Computed values

When VSTe (No. 156) is calculated with HSE06+D3(BJ) (remark: doubtful), the frequency of the lowest Γ-point optical mode (negative values denote imaginary frequencies) is 28.24 cm⁻¹.
When ordered TiS₀.₅SeTe₀.₅ (No. 156) (keeping the Hf₂SSe₂Te lattice) is calculated with rVV10, the frequency of the lowest Γ-point optical mode (negative values denote imaginary frequencies) is -44.76 cm⁻¹.
When RbAgF₂ (No. 166) is calculated with PET-MAD-S 1.6+D3(BJ) (machine-learned potential), the frequency of the lowest Γ-point optical mode (negative values denote imaginary frequencies) is 74.51 cm⁻¹.
We ran PBEsol on TiRh2 (Cmmm) (-0.5% biaxial strain in the (001) plane) and found that its frequency of the lowest Γ-point optical mode (negative values denote imaginary frequencies) is 104.4 cm⁻¹.
We ran HSE12 on Ba₂RuAlO₆ (No. 225) (remark: not the ground state) and found that its frequency of the lowest Γ-point optical mode (negative values denote imaginary frequencies) is 144.1 cm⁻¹.
When InAl4P4Sb (R3m) (+3% uniaxial strain along [11-20]) is calculated with r2SCAN, the frequency of the lowest Γ-point optical mode (negative values denote imaginary frequencies) is 42.62 cm⁻¹.
When NbTi₂CN₂ (No. 38) is calculated with SevenNet-0 (machine-learned potential), the frequency of the lowest Γ-point optical mode (negative values denote imaginary frequencies) is 78.23 cm⁻¹.
We ran r2SCAN on MnSnNi₁₀ (No. 12) and found that its frequency of the lowest Γ-point optical mode (negative values denote imaginary frequencies) is 101.6 cm⁻¹.
We ran PBEsol on Li₃Zn (No. 139) and found that its frequency of the lowest Γ-point optical mode (negative values denote imaginary frequencies) is 171.4 cm⁻¹.
When Co₂HfSi₂ (No. 139) is calculated with r2SCAN, the frequency of the lowest Γ-point optical mode (negative values denote imaginary frequencies) is 142.4 cm⁻¹.
When ordered Sc₀.₂₅Ga₀.₂₅Al₀.₅N (No. 65) (uniaxial [100] strain of +1.5%, laterally clamped) is calculated with PET-OMAD-S (machine-learned potential), the frequency of the lowest Γ-point optical mode (negative values denote imaginary frequencies) is 175.3 cm⁻¹.
We ran HSE06 on Hf₂V₃Ni (No. 166) (keeping the Ta₂V₃Ni lattice) and found that its frequency of the lowest Γ-point optical mode (negative values denote imaginary frequencies) is 124.5 cm⁻¹.
When Cs₂LaBiTe₄ (No. 10) is calculated with PBEsol, the frequency of the lowest Γ-point optical mode (negative values denote imaginary frequencies) is 28.91 cm⁻¹, the one-third of the trace of the high-frequency dielectric tensor is 8.198 and the mean long-wavelength refractive index is 2.863.
We ran r2SCAN on Li₂PbGeTe₄ (No. 121) and found that its frequency of the lowest Γ-point optical mode (negative values denote imaginary frequencies) is -47.56 cm⁻¹.
When AuAgZnIn (F-43m) is calculated with HSE12, the frequency of the lowest Γ-point optical mode (negative values denote imaginary frequencies) is 79.01 cm⁻¹.
We ran PBEsol on Ir₂CuTa (No. 225) and found that its frequency of the lowest Γ-point optical mode (negative values denote imaginary frequencies) is 156.0 cm⁻¹.